NiGe2 [Cmce] (-1% biaxial strain in the (010) plane) was studied in DFT-PBEsol, where its electronic density of states near the Fermi level (within about 0.4 eV) equals 0.364 states/eV per atom and its average in-plane normal stress (+ tensile, − compressive) equals -2.424 GPa. Within hybrid DFT (HSE06), Hf2TiN [Cmmm] is found to have a calculated VBM–CBM gap of 0.00 eV. BaLaTi2O6 [P4/mmm] (at 5 GPa) was studied in DFT (r2SCAN), where its electronic density of states near the Fermi level (within about 0.2 eV) equals 0.263 states/eV per atom. Ba5Mg [P4/mmm] was studied in r2SCAN+SOC, where its average volume per atom equals 58.9 Å3/atom. Within DFT (r2SCAN), ordered Ta0.5Nb0.5N [P-3m1] (+1.5% biaxial strain in the (11-20) plane) is found to have an average volume per atom of 11.0 Å3/atom. Within vdW-DF-C09, LiZrRhGe [F-43m] is found to have a bulk modulus B of 145 GPa. MgSc5Mn3Ni3 [Imm2] was studied in DFT-PBEsol, where its formation energy per atom equals -0.05 eV per atom. Within GFN1-xTB (tight binding), ordered AlP0.5As0.25Sb0.25 [P3m1] (remark: without LO-TO splitting) is found to have a maximum zone-center phonon frequency (no LO-TO splitting) of 416 cm⁻¹.